DD-RSH-CAM predicts that C on As's site in Al2SbAs (P-4m2) (an ordered alloy) has a distance between C and its nearest neighbor Al in the 0 charge state of 2.02 Å, a Δr(C) from the lattice site, q = 0 of 0.01 Å, a distance between C and its nearest neighbor Al in the -1 charge state of 2.03 Å and a Δr(C) from the lattice site, q = -1 of 0.00 Å.